Relaxed structures from a DFT study of Si on Al's site at the Al core of the 30° Shockley partial in AlAs (F-43m)

They can include metastable forms and reference structures, such as a clean host or a free molecule. Learned potentials proposed many of the starting structures, and made any amorphous part.

The defect in the dipole's cell (Al287As288Si, charge +2, net moment 1 μB), relaxed in r2SCAN:
576
Lattice="21.4726 -19.6914 0.9582 20.3661 19.6914 -0.876 0 0 16.0645" pbc="T T T"
As 12.514 9.416 -0.378
Al 14.849 10.228 -0.259
Al 28.768 10.236 -0.315
As 17.216 6.142 -0.206
As 24.182 6.134 -0.175
Al 19.54 6.952 -0.173
Al 26.487 6.957 -0.228
As 19.513 9.41 -0.189
As 26.463 9.408 -0.234
Al 21.833 10.224 -0.183
As 14.876 12.698 -0.238
Al 17.212 13.507 -0.161
Al 24.149 13.499 -0.179
Al 17.285 3.687 -0.138
Al 24.243 3.681 -0.116
As 21.835 12.682 -0.149
As 17.274 15.971 -0.077
As 24.17 15.957 -0.104
Al 19.611 16.806 -0.051
Al 15.241 0.416 0.039
Al 22.067 0.401 0.032
As 12.996 -0.461 0.126
Al 26.906 -2.87 0.229
Al 13.018 -2.924 0.28
As 29.339 -6.956 0.384
As 31.674 -3.606 0.375
Al 10.745 -6.308 0.464
Al 31.666 -6.105 0.477
As 10.781 -3.897 0.469
As 8.404 -7.016 0.591
Al 6.104 -2.903 0.709
Al 34.011 -2.838 0.83
As 6.148 -0.43 0.848
As 41.258 -0.42 1.05
Al 3.909 0.443 0.953
Al 38.962 0.42 1.108
As 4.236 2.886 1.204
As 34.145 -0.346 1.267
Al 6.598 3.685 1.271
As 6.654 6.146 1.372
Al 34.56 3.743 1.484
As 34.575 6.186 1.513
Al 9 6.93 1.554
Al 11.347 10.255 1.608
As 11.44 2.818 1.664
As 32.226 2.97 1.666
As 13.706 6.138 1.708
Al 29.947 7.01 1.655
As 29.941 9.451 1.673
As 9.597 -0.616 1.755
Al 13.763 3.678 1.783
Al 27.698 3.701 1.836
As 20.706 6.134 1.843
As 27.657 6.153 1.772
Al 16.037 6.954 1.787
Al 23.02 6.951 1.834
As 16.021 9.417 1.761
As 22.992 9.406 1.822
Al 18.35 10.228 1.816
Al 25.304 10.222 1.783
As 18.364 12.691 1.849
As 25.299 12.676 1.813
As 18.457 2.861 1.893
As 25.41 2.86 1.897
Al 20.772 3.678 1.906
Al 20.689 13.509 1.868
Al 23.06 16.804 1.931
As 23.258 -0.423 2.043
As 30.151 -0.376 1.95
Al 25.554 0.408 2.012
As 20.739 15.97 1.951
As 16.309 -0.415 2.103
Al 11.787 0.403 2.054
Al 18.612 0.409 2.057
As 18.757 -16.813 2.199
Al 21.081 -15.982 2.163
As 21.145 -13.523 2.243
As 21.082 -3.693 2.182
Al 16.441 -2.871 2.21
Al 23.396 -2.878 2.187
Al 16.528 -12.693 2.306
Al 23.472 -12.704 2.253
As 16.529 -10.24 2.331
As 23.496 -10.242 2.282
Al 18.846 -9.422 2.284
Al 25.825 -9.428 2.326
As 18.824 -6.966 2.268
As 25.822 -6.961 2.298
Al 14.184 -6.164 2.35
Al 21.141 -6.15 2.251
As 14.143 -3.707 2.308
As 28.116 -3.665 2.278
Al 30.446 -2.838 2.332
Si 32.226 0.689 2.341
Al 28.151 -6.141 2.369
Al 9.565 -3.016 2.395
As 30.496 -10.28 2.468
Al 11.896 -9.447 2.462
As 11.883 -7.003 2.495
As 32.842 -6.951 2.512
Al 7.241 -6.208 2.612
Al 35.185 -6.165 2.717
As 7.255 -3.758 2.667
Al 7.499 0.413 2.734
As 35.241 -3.692 2.799
Al 37.602 -2.893 2.898
As 2.832 -0.423 2.967
Al 0.542 0.422 3.021
As 37.819 -0.435 3.098
Al 35.547 0.4 3.221
As 7.819 2.823 3.264
As 35.682 2.868 3.447
Al 33.437 7.008 3.541
Al 10.189 3.589 3.605
As 10.181 6.074 3.59
As 12.513 9.415 3.64
Al 31.106 3.846 3.695
As 31.107 6.264 3.657
Al 12.511 6.936 3.693
Al 28.78 10.243 3.699
As 14.943 2.856 3.831
As 28.867 2.877 3.834
As 17.21 6.134 3.81
As 24.19 6.138 3.841
Al 19.535 6.95 3.844
Al 26.495 6.967 3.787
As 19.514 9.41 3.826
As 26.471 9.419 3.781
Al 14.847 10.231 3.758
Al 21.834 10.228 3.833
As 14.869 12.701 3.78
Al 24.163 13.511 3.836
As 21.947 2.858 3.923
Al 17.274 3.676 3.882
Al 24.248 3.683 3.9
As 21.845 12.69 3.865
Al 17.205 13.507 3.86
As 24.216 15.975 3.91
As 26.694 -0.426 4.048
Al 22.101 0.405 4.044
Al 28.969 0.413 3.994
As 17.259 15.97 3.951
Al 19.593 16.802 3.971
As 19.803 -0.418 4.059
Al 15.085 0.408 4.077
As 22.22 -16.81 4.165
Al 17.623 -15.979 4.226
Al 24.555 -15.982 4.176
As 17.612 -3.695 4.214
As 24.58 -3.696 4.216
Al 19.917 -2.873 4.182
As 12.748 -0.429 4.19
As 17.673 -13.521 4.298
As 24.627 -13.523 4.264
Al 19.993 -12.699 4.259
Al 26.962 -12.71 4.329
As 20.005 -10.24 4.289
As 26.997 -10.243 4.346
Al 22.327 -9.425 4.286
As 15.358 -6.973 4.341
As 22.311 -6.965 4.267
Al 17.666 -6.15 4.278
Al 24.634 -6.155 4.292
Al 12.959 -2.883 4.3
Al 26.898 -2.875 4.255
As 13.072 -10.248 4.439
Al 15.38 -9.423 4.35
As 29.347 -6.949 4.399
As 31.718 -3.6 4.39
Al 29.331 -9.431 4.451
Al 10.69 -6.147 4.487
Al 31.677 -6.1 4.489
As 10.646 -3.658 4.5
As 8.397 -6.997 4.607
Al 6.174 -2.9 4.72
Al 34.093 -2.873 4.819
As 6.431 -0.434 4.814
Al 4.09 0.413 4.938
Al 32.306 0.668 4.897
As 41.211 -0.425 5.086
As 34.419 -0.449 5.226
Al 38.924 0.419 5.153
As 4.265 2.869 5.21
Al 6.614 3.674 5.269
As 6.663 6.139 5.376
Al 34.581 3.778 5.468
As 34.599 6.215 5.528
As 32.291 2.993 5.63
Al 9.004 6.93 5.562
Al 11.346 10.258 5.624
As 11.396 2.788 5.705
As 13.694 6.119 5.728
Al 29.948 7.015 5.691
As 29.941 9.455 5.697
Al 13.739 3.653 5.809
Al 27.696 3.704 5.831
As 27.657 6.155 5.788
Al 16.029 6.944 5.804
Al 23.02 6.951 5.848
As 16.017 9.408 5.776
As 22.99 9.405 5.837
Al 18.347 10.223 5.832
Al 25.303 10.219 5.799
As 25.293 12.671 5.834
As 18.462 2.862 5.905
As 25.41 2.86 5.914
Al 20.775 3.679 5.92
As 20.707 6.135 5.858
As 18.366 12.685 5.863
Al 20.69 13.508 5.881
Al 23.065 16.808 5.933
As 30.3 -0.362 5.95
Al 18.625 0.409 6.039
As 20.744 15.969 5.959
As 16.328 -0.421 6.054
As 23.253 -0.423 6.075
Al 25.548 0.408 6.051
As 18.75 -16.814 6.22
Al 21.073 -15.98 6.183
As 21.083 -3.691 6.205
Al 16.441 -2.876 6.209
Al 23.397 -2.877 6.207
As 21.142 -13.521 6.26
Al 16.544 -12.676 6.321
Al 23.467 -12.698 6.27
As 23.495 -10.238 6.297
Al 18.853 -9.415 6.304
Al 25.824 -9.426 6.344
As 18.826 -6.959 6.29
As 25.824 -6.96 6.314
Al 14.188 -6.169 6.349
Al 21.143 -6.147 6.27
As 14.144 -3.714 6.285
As 28.129 -3.669 6.287
Al 30.454 -2.81 6.317
Al 11.657 0.389 6.272
As 16.537 -10.226 6.352
Al 11.896 -9.45 6.447
As 11.885 -7.007 6.441
Al 28.153 -6.141 6.383
As 30.497 -10.28 6.481
As 32.839 -6.949 6.531
Al 7.236 -6.219 6.639
Al 9.537 -3.012 6.633
Al 35.183 -6.171 6.746
As 7.231 -3.773 6.721
As 35.235 -3.703 6.845
Al 37.587 -2.884 6.929
As 2.866 -0.416 6.915
Al 0.571 0.422 6.995
Al 7.364 0.438 6.958
As 37.764 -0.42 7.158
As 9.538 -0.606 7.255
Al 35.484 0.46 7.26
As 7.778 2.857 7.301
As 35.669 2.907 7.461
Al 10.165 3.606 7.635
As 10.172 6.086 7.608
Al 33.434 7.019 7.551
Al 31.119 3.752 7.657
As 31.126 6.198 7.668
Al 12.507 6.938 7.709
As 12.513 9.415 7.654
Al 28.768 10.237 7.717
As 14.966 2.859 7.844
As 28.858 2.891 7.839
As 17.215 6.143 7.826
Al 26.489 6.957 7.803
As 19.512 9.411 7.844
As 26.464 9.408 7.797
Al 14.85 10.224 7.775
Al 21.832 10.225 7.85
As 14.877 12.691 7.798
Al 29.063 0.454 7.931
As 21.942 2.856 7.94
Al 17.284 3.688 7.894
Al 24.245 3.681 7.916
As 24.183 6.134 7.857
Al 19.539 6.953 7.859
As 21.834 12.683 7.884
Al 17.211 13.505 7.874
Al 24.148 13.5 7.854
As 24.169 15.958 7.93
As 26.769 -0.414 8.05
As 17.275 15.968 7.961
Al 19.611 16.804 7.986
As 19.764 -0.415 8.08
Al 15.24 0.416 8.071
Al 22.071 0.402 8.063
As 22.23 -16.811 8.174
Al 17.622 -15.975 8.246
Al 24.564 -15.985 8.181
As 17.594 -3.688 8.232
As 24.591 -3.69 8.23
Al 19.904 -2.87 8.198
As 12.995 -0.461 8.158
As 17.677 -13.517 8.315
As 24.631 -13.525 8.271
Al 19.995 -12.697 8.278
Al 26.967 -12.722 8.338
As 20.01 -10.239 8.306
Al 22.331 -9.423 8.304
As 22.317 -6.963 8.283
Al 24.64 -6.151 8.307
Al 17.656 -6.145 8.295
Al 13.018 -2.924 8.312
Al 26.912 -2.869 8.259
As 26.997 -10.252 8.36
Al 15.37 -9.417 8.367
As 15.342 -6.963 8.361
As 29.342 -6.956 8.416
As 31.69 -3.601 8.403
As 13.053 -10.225 8.456
Al 29.33 -9.438 8.467
Al 10.746 -6.307 8.496
Al 31.668 -6.099 8.506
As 10.78 -3.897 8.501
As 8.404 -7.016 8.623
Al 6.103 -2.903 8.742
Al 34.048 -2.859 8.844
As 6.146 -0.43 8.882
Al 3.907 0.442 8.988
As 41.271 -0.422 9.09
Al 38.979 0.417 9.15
As 34.26 -0.399 9.226
As 4.235 2.885 9.237
Al 6.596 3.684 9.304
As 6.653 6.145 9.405
Al 34.578 3.778 9.5
As 34.594 6.215 9.54
Al 8.999 6.929 9.586
Al 11.345 10.254 9.64
As 11.44 2.818 9.696
As 32.26 3.044 9.686
As 13.706 6.138 9.74
Al 29.952 7.01 9.684
As 29.943 9.451 9.705
As 9.596 -0.616 9.787
Al 13.763 3.678 9.816
As 27.661 6.151 9.802
Al 16.037 6.954 9.822
As 16.02 9.417 9.798
Al 25.305 10.222 9.814
As 25.299 12.676 9.845
As 18.457 2.862 9.924
As 25.414 2.859 9.926
Al 20.772 3.678 9.937
Al 27.702 3.699 9.858
As 20.706 6.134 9.875
Al 23.02 6.951 9.866
As 22.992 9.406 9.854
Al 18.349 10.228 9.85
As 18.363 12.69 9.885
Al 20.688 13.509 9.902
As 30.122 -0.424 10.02
Al 25.562 0.406 10.037
As 20.737 15.97 9.988
Al 23.059 16.804 9.966
As 16.31 -0.414 10.134
As 23.263 -0.422 10.072
Al 11.786 0.403 10.086
Al 18.613 0.41 10.088
Al 32.264 0.673 10.122
As 18.762 -16.814 10.232
Al 21.082 -15.983 10.197
As 21.084 -3.69 10.213
Al 16.441 -2.87 10.242
Al 23.398 -2.877 10.216
As 21.146 -13.524 10.276
Al 16.542 -12.677 10.336
Al 23.472 -12.706 10.285
As 23.494 -10.245 10.314
Al 18.852 -9.415 10.316
As 18.827 -6.96 10.3
As 25.815 -6.97 10.33
Al 21.143 -6.147 10.282
As 14.143 -3.705 10.34
As 28.105 -3.689 10.307
As 16.537 -10.227 10.362
Al 25.822 -9.434 10.358
Al 14.184 -6.163 10.382
Al 28.142 -6.156 10.399
Al 9.566 -3.017 10.428
Al 30.431 -2.862 10.354
As 30.495 -10.282 10.5
Al 11.896 -9.445 10.494
As 11.883 -7.001 10.527
As 32.839 -6.953 10.544
Al 7.242 -6.209 10.645
As 7.256 -3.759 10.699
Al 35.183 -6.174 10.755
As 35.24 -3.706 10.839
Al 7.499 0.414 10.767
Al 37.597 -2.895 10.935
As 2.831 -0.423 11.005
As 37.818 -0.436 11.14
Al 0.54 0.42 11.064
Al 35.547 0.408 11.213
As 7.818 2.823 11.297
As 35.682 2.874 11.467
Al 10.188 3.589 11.638
As 10.181 6.074 11.623
Al 33.438 7.01 11.567
Al 31.102 3.847 11.699
As 31.107 6.266 11.693
Al 12.51 6.936 11.726
As 12.512 9.415 11.672
Al 28.782 10.239 11.733
As 17.21 6.134 11.843
Al 26.496 6.967 11.815
As 26.472 9.418 11.812
Al 14.846 10.232 11.795
As 14.865 12.704 11.822
As 14.943 2.856 11.863
As 28.864 2.877 11.861
Al 17.274 3.675 11.914
Al 24.247 3.682 11.928
As 24.191 6.137 11.871
Al 19.535 6.949 11.876
As 19.514 9.409 11.859
Al 21.835 10.227 11.865
As 21.846 12.688 11.898
Al 17.202 13.508 11.895
Al 24.164 13.51 11.869
As 24.218 15.974 11.942
Al 28.952 0.416 12.015
As 21.947 2.857 11.953
As 17.253 15.972 11.99
Al 19.589 16.802 12.008
As 19.804 -0.418 12.089
As 26.682 -0.429 12.084
Al 15.085 0.408 12.109
Al 22.102 0.404 12.072
As 22.219 -16.811 12.201
Al 24.554 -15.984 12.211
As 17.612 -3.695 12.246
As 24.576 -3.699 12.248
Al 19.918 -2.873 12.214
As 12.748 -0.429 12.222
Al 17.625 -15.979 12.257
As 17.675 -13.521 12.329
As 24.626 -13.525 12.297
Al 19.994 -12.699 12.292
As 20.005 -10.24 12.322
Al 22.326 -9.426 12.319
As 22.309 -6.967 12.299
Al 24.632 -6.159 12.324
Al 17.667 -6.149 12.31
Al 12.959 -2.883 12.333
Al 26.893 -2.88 12.281
Al 26.96 -12.713 12.362
As 26.994 -10.247 12.379
Al 15.381 -9.422 12.382
As 15.358 -6.972 12.374
As 29.341 -6.957 12.431
As 31.699 -3.614 12.421
As 13.072 -10.246 12.471
Al 29.329 -9.437 12.484
Al 10.691 -6.148 12.52
Al 31.67 -6.11 12.522
As 10.646 -3.659 12.533
As 8.398 -7 12.64
Al 6.175 -2.9 12.752
Al 34.065 -2.884 12.842
As 6.432 -0.434 12.847
Al 4.092 0.412 12.973
As 41.193 -0.423 13.128
Al 32.228 0.671 13.097
As 34.365 -0.438 13.21
Al 38.9 0.418 13.2
As 4.266 2.869 13.244
Al 6.615 3.674 13.302
As 6.663 6.139 13.409
Al 34.583 3.776 13.49
As 34.594 6.212 13.557
Al 9.004 6.93 13.595
As 11.396 2.788 13.737
As 32.276 3.017 13.663
Al 29.95 7.008 13.729
As 29.942 9.448 13.733
Al 11.346 10.257 13.657
Al 13.74 3.653 13.842
As 13.694 6.119 13.76
As 27.655 6.158 13.82
Al 16.029 6.943 13.836
As 16.018 9.408 13.809
Al 25.303 10.217 13.83
As 18.462 2.861 13.937
As 25.404 2.859 13.944
Al 27.687 3.709 13.853
As 20.707 6.133 13.889
Al 23.021 6.949 13.878
As 22.991 9.404 13.869
Al 18.348 10.222 13.864
As 18.367 12.685 13.895
As 25.294 12.67 13.866
Al 20.691 13.507 13.913
As 30.229 -0.39 14.003
Al 20.776 3.678 13.951
As 20.746 15.968 13.991
Al 23.066 16.808 13.965
As 16.329 -0.422 14.086
As 23.245 -0.425 14.108
Al 18.625 0.408 14.071
Al 25.537 0.406 14.083
Al 21.069 -15.982 14.218
As 21.081 -3.692 14.237
Al 16.441 -2.877 14.242
Al 23.395 -2.879 14.239
As 18.743 -16.815 14.256
As 21.139 -13.524 14.294
Al 23.464 -12.7 14.304
As 23.492 -10.24 14.33
Al 18.851 -9.417 14.336
As 18.825 -6.961 14.322
As 25.818 -6.965 14.346
Al 21.141 -6.149 14.303
As 14.143 -3.715 14.317
As 28.114 -3.679 14.32
Al 11.658 0.389 14.305
Al 16.541 -12.678 14.351
As 16.535 -10.228 14.384
Al 25.821 -9.43 14.376
Al 14.188 -6.17 14.382
Al 28.147 -6.149 14.415
Al 30.437 -2.837 14.354
As 30.496 -10.28 14.515
Al 11.896 -9.453 14.48
As 11.885 -7.01 14.475
As 32.836 -6.949 14.565
Al 7.237 -6.22 14.671
Al 9.538 -3.013 14.665
Al 35.174 -6.154 14.782
As 7.233 -3.774 14.753
As 35.211 -3.674 14.887
As 2.864 -0.416 14.947
Al 37.572 -2.88 14.963
Al 0.569 0.421 15.027
Al 7.366 0.438 14.99
As 37.695 -0.413 15.199
As 9.54 -0.607 15.287
Al 35.398 0.473 15.301
As 7.78 2.858 15.334
As 35.649 2.909 15.496
As 10.173 6.086 15.641
Al 33.431 7.007 15.586
Al 10.166 3.607 15.668
Al 31.098 3.734 15.697
As 31.125 6.182 15.713
Al 12.508 6.938 15.742
As 14.966 2.858 15.876
As 28.834 2.898 15.868
Al 29.025 0.468 15.966
As 21.941 2.855 15.973
As 19.762 -0.417 16.113
As 26.749 -0.417 16.089
As 22.23 -16.812 16.207
Al 24.564 -15.985 16.214
Al 19.902 -2.872 16.231
Al 17.614 -15.978 16.28
As 17.668 -13.521 16.348
As 24.63 -13.525 16.304
Al 19.989 -12.7 16.311
As 20.006 -10.242 16.339
Al 22.328 -9.425 16.337
As 22.315 -6.965 16.316
Al 24.638 -6.152 16.341
Al 17.654 -6.148 16.328
As 17.592 -3.691 16.265
As 24.587 -3.692 16.264
Al 26.967 -12.721 16.371
As 26.996 -10.252 16.393
Al 15.367 -9.422 16.4
As 15.34 -6.968 16.393
As 13.051 -10.234 16.49
Al 29.329 -9.438 16.5
